Computed values

- CuAu-type In$_{0.5}$Ga$_{0.5}$As, arsenic–indium divacancy, ordered phase of the alloy, minimum-energy defect configuration at each q: DFT-r2SCAN (remark: not checked against measurements) defect relaxation volume for q = 0 -6.9 Å³, strain derivative of the formation energy in charge state 0 under tensile biaxial strain in the (001) plane 43 meV/%, min. dE_f/dε over orientations (uniaxial stress ∥ [100], tetragonal cell, tensile ε > 0, q = 0) -19 meV/%, maximum strain derivative of the defect formation energy over orientations, uniaxial tension along [100] of the tetragonal cell, charge state 0 61 meV/%
- diamond cubic Si (Fd-3m), interstitial H next to interstitial N, charge 0, C1 symmetry, atom: the defect's N, with 1 H and 2 Si as neighbours: DFT-r2SCAN (remark: the structure may be metastable in r2SCAN) Einstein wavenumber ν̃_E in the stiffest direction with the remaining atoms held fixed 996 cm^-1, Einstein-oscillator wavenumber ν̃_E for one atom vibrating along its second-stiffest axis in an otherwise rigid lattice 953 cm^-1, Einstein wavenumber along the softest principal axis (all other atoms fixed) 199 cm^-1
- Ni(PF3)2 adsorbed on Ni/Si-terminated NiSi(111): optB88-vdW//rev-vdW-DF2 (remark: the same calculation in rev-vdW-DF2 missed its lab check) ΔE$_{form}$ (ref. Ni(s), HF(g), PH$_{3}$(g), H$_{2}$(g)) -5.60 eV
- SiGe (F-43m) with Ga on 3.12% of the Ge sites (7.3×10²⁰ cm⁻³), ordered alloy, periodic array of neutral dopants, at the undoped r2SCAN lattice, no spin-orbit coupling: DFT-r2SCAN (remark: not checked against measurements) rigid-band Fermi energy measured downward from the valence band edge of the dopant-free host at matched hole density 0.296 eV, rigid-band density of states at the Fermi level of the undoped host at the same hole concentration 4e+21 per eV per cm³
- gas-phase dissociation ScEtCl2 → ScCl2 + C2H5: ωB97M-V//ωB97X-D3(BJ) (remark: not checked against measurements; unsure, as CCSD(T) disagrees) ΔE$_{diss}$(0 K) 2.85 eV
- amorphous HfO$_{2}$ sandwiched between TiN(001) electrodes, Hf atom (bonded to 7 O at 2.08 to 2.83 Å; 2.3 Å from the defect's centre; 3.0 Å into the amorphous HfO2 from the electrode's outer plane) at an O vacancy (4.3 Å into the amorphous HfO2 from the electrode's outer plane) in a stack: LAK ΔSCF on r²SCAN geometries (remark: atoms' shifts narrowly missed their lab check; one small model of the interface; the stack has a lower, rebuilt form; without the defect, a final state screened by an electron from the metal, up to 1 eV under the poorly screened one; a final state screened by an electron from the metal, up to 1 eV under the poorly screened one; the frozen core made Hf's shifts 21% too large in test molecules) Hf 4f BE shift vs. the same atom without the defect -0.25 eV
- capacitor stack at 0 V (film: wurtzite AlN (0001), both electrodes: Ru (0001)), 8 cation planes thick, hcp Ru strained to fit the film, abrupt single-domain model: TASK on r²SCAN+rVV10 geometries (remark: the same calculation in r2SCAN+rVV10 missed its lab check; sensitive to the k-mesh; includes any change in the interface's bonding) n-type Schottky barrier for P away from the electrode relative to P toward it -0.13 eV
- wurtzite Al0.75Sc0.25N with Hf on 6.25% of the cation sites and compensating vacancies on 2.08% of the cation sites, (0001) film at +1% biaxial strain, one quasi-random Al32Sc12Hf3N48 cell: DFT-r2SCAN (remark: the same calculation in r2SCAN+rVV10 missed its lab check) electronic dielectric constant in the basal plane 4.98, ion-clamped dielectric constant parallel to c 5.29
- S/Cu(111) with 13.7 S atoms nm⁻² adsorbed on the originally clean surface, A = 0.66 nm² per surface cell: rev-vdW-DF2//r²SCAN+rVV10 (remark: a rebuilt layer, which a real surface needn't reach; r2SCAN+rVV10 missed its lab check on level shifts) WF 5.25 eV, Φ(modified) − Φ(unmodified) 0.19 eV
- gaseous NiHI, name: hydridoiodonickel: ωB97M-V//ωB97X-D3(BJ) (remark: not checked against measurements; probably a little low, as the bonds to iodine come out too short) EA_vert 2.49 eV, negative-ion vertical detachment energy 2.83 eV
- gas-phase ion-pair formation e⁻ + PEt → P⁻ + C2H5⁺ + e⁻: PBE0-D3(BJ)//ωB97X-D3(BJ) (remark: not checked against measurements) thermochemical threshold at 0 K 10.05 eV
- N-adatom-covered hexagonal MoSi$_{2}$(10$\bar{1}$1) (Si-terminated), lateral cell area: 1.07 nm²: RPBE//rev-vdW-DF2 (remark: not checked against measurements; the surface itself rearranges; a forced packing, past saturation) mean energy of formation per adsorbate from N$_{2}$(g) at 15.0 per nm² -0.18 eV
- β-Ga$_{2}$O$_{3}$ (C2/m, No. 12), diffusion of Ga-site Mg via Ga vacancies, path: the lowest for long-range travel along one line, charge -4: DFT-HSE06 (remark: the pair may not be bound; not checked against measurements) E$_{m}$ 2.10 eV
- α-cristobalite SiO$_{2}$(101) surface with 4.9 single silanol groups per nm², O atom (in C4H10AlO4; bonded to C and O; accepting an H bond from O) of the adsorbed product of the step O-AlMe(OiPr)* + O3 → O-Al(OiPr)(OOOMe)* (earlier: AlMe2(OiPr) monomer binds at O-H and loses Me as CH4), θ = 0.61 nm⁻²: r²SCAN ΔSCF on r²SCAN+rVV10 geometries (remark: not checked against measurements; the product may have lower forms; less sure, as electrons probably drifted into a level that the hole pulls down) O 1s core-level shift with respect to O bound to another O in gaseous O$_{3}$ -2.11 eV, final-state relaxation contribution to the O 1s chemical shift referenced to O bonded to O in the free O$_{3}$ molecule -1.87 eV
- amorphous HfO2 on amorphous In3GaZn2O8, added N atom (bonded to 1 H at 1.02 Å, 1 Zn at 2.07 Å and 3 In at 2.15 to 2.36 Å; 2.6 Å into the amorphous In3GaZn2O8 from the interface) at N on O's site with added H (charge 0; 2.4 Å into the amorphous In3GaZn2O8 from the interface) in a stack: HSE06 ΔSCF (remark: atoms' shifts narrowly missed their lab check; one small model of the interface; a lower structure may be missing) N 1s binding energy relative to the valence band maximum of amorphous In$_{3}$GaZn$_{2}$O$_{8}$, calibrated to one measured peak 394.72 eV
- amorphous In-Ga-Zn oxide (In:Ga:Zn = 4:2:3), In atom (bonded to 4 O; 3.39 Å from the defect) at an O vacancy (charge +2; the missing O was bonded to 2 In, 1 Ga and 1 Zn; nearest metals In at 2.0 Å, Zn at 2.3 Å, Ga at 2.3 Å, In at 2.7 Å and In at 3.4 Å): DFT-r2SCAN (remark: such values missed their lab check, which had only other elements; a learned potential made the glass; the structure isn't a minimum in HSE06) QCC C_Q for In-115 -171 MHz, quadrupolar asymmetry 0.31
- the reaction CH3CHCH2N(CH3)CH3* → CH3N(CH3)CH2CHCH2* + H* on Al-terminated θ-CuAl2(001): RPBE//rev-vdW-DF2 intrinsic activation energy of the surface step, from the adsorbed reactant 1.57 eV
- amorphous In-Ga-Zn oxide (In:Ga:Zn = 2:1:1), O atom (bonded to 3 In and 1 Ga; 3.00 Å from the defect) at an O vacancy holding two H (charge 0; as two H on metals; the missing O was bonded to 1 In, 1 Ga and 2 Zn; nearest metals In at 1.9 Å, Ga at 2.0 Å, Zn at 2.1 Å, Zn at 2.2 Å and Zn at 3.6 Å): DFT-r2SCAN (remark: not checked against measurements; a learned potential made the glass; with the core hole its sign may differ) O 1s BE shift (initial state only) vs. mean O BE of the defect-free film 0.20 eV, initial-state chemical shift of the O 1s XPS binding energy from the same atom's defect-free value -0.03 eV
- fcc Ir (Fm$\bar{3}$m, No. 225): DFT-PBEsol (remark: not checked against measurements) squared Drude plasma energy 115 eV²
- gas-phase ligand exchange Cu(iPr-amd) + SiH2Cl2 → CuCl + SiH2ClN(C(CH3)(NCH(CH3)2))(CH(CH3)2), iPr-amd: N,N'-diisopropylacetamidinate: transition-state theory with Eckart tunneling on r²SCAN-D4//ωB97X-D3(BJ) (remark: not checked against measurements; a lower saddle may exist; overstated, as the saddle lies below the reactants; the pair may be trapped as a complex) log₁₀ of the rate coefficient in cm³ molecule⁻¹ s⁻¹ at 100 °C in the high-pressure limit -9.6, log₁₀ of the rate coefficient in cm³ molecule⁻¹ s⁻¹ at 200 °C in the high-pressure limit -9.7, log₁₀ of the rate coefficient in cm³ molecule⁻¹ s⁻¹ at 300 °C in the high-pressure limit -10.5, log₁₀ of the rate coefficient in cm³ molecule⁻¹ s⁻¹ at 400 °C in the high-pressure limit -11.3
- cluster of 6 Cu atoms on the bare monoclinic ZrO$_{2}$($\bar{1}$11) surface, most stable three-dimensional or standing geometry: r²SCAN+rVV10 d$_{min}$(Cu-Cu) in the cluster 2.33 Å, shortest distance to a surface O atom 1.94 Å, q$_{B}$(cluster) 0.30 e, m$_{s}$ of the cluster (Hirshfeld, net) 0.0 μ_B, E$_{adh}$ (vs. isolated cluster at its as-adsorbed geometry, positive if bound) 5.08 eV
- interstitial N at a high-Σ asymmetric grain boundary in bcc Mo (Σ75, (3 $\bar{4}$ 0)/(2 $\bar{1}$1 10), 52.2°), position 2 in the MLIP stability order of 147 sites (most stable = 1), coverage of 0.67 solute atoms per nm²: DFT-PBEsol (remark: not checked against measurements) E$_{seg}$ relative to the most stable site in bulk Mo (negative if bound) -2.01 eV
- alpha-quartz GeO2 (P3121), interstitial Ru, with the pure elements as reservoirs: r²SCAN with HSE06 band edges (remark: a lower state may be missing; an unsure finite-size correction; not checked against measurements) energy of defect formation with the Fermi level at the gap centre 3.17 eV, equilibrium charge state for a mid-gap Fermi level 2 e
- an adatom of K on free-standing monolayer 1T-PtSe2: dielectric-dependent range-separated hybrid r²SCAN (remark: a charge is only barely stable) thermodynamically stable charge state with the Fermi level at mid-gap 1 e, upper limit of the stable charge-state range 1 e, lower limit of the stable charge-state range -1 e